Simulation summary

Compound	Space group	Theory	Distance to the next valence band [eV]
Ba4Pt3O9	P1, no. 1	DFT-r2SCAN	0.02
Sr6Bi2SbP	P21/c, no. 14	r2SCAN+rVV10	0.00
RbMg4Bi2Sb	P4/mmm, no. 123	r2SCAN+rVV10	0.06
defect chalcopyrite zinc gallium sulfide	I-4, no. 82	DFT-r2SCAN	0.00
silver metatitanate	C2/c, no. 15	DFT-r2SCAN	0.00
barium hydride nitride	R-3m, no. 166	DFT-r2SCAN	0.19
C8H4BrN2OTl	P21/c, no. 14	r2SCAN+rVV10	0.00
C7H8BrNO	P-1, no. 2	r2SCAN+rVV10	0.01
Sr2AuP	R3m	r2SCAN+rVV10	0.00
TlH3F4	R-3c, no. 167	DFT-r2SCAN	1.27
Ra2CaC6O6N6	R-3	DFT-r2SCAN	0.01
C14S4F8	P21/c, no. 14	r2SCAN+rVV10	0.00
Rb3AlAs2	Ibam, no. 72	r2SCAN+rVV10	0.33
Li5CoCl8	Cmmm, no. 65	r2SCAN+U	0.00
K2AuBr7	I4/mmm, no. 139	r2SCAN+rVV10	0.00
Ga2TeSeS	Cc, no. 9	r2SCAN+rVV10	0.14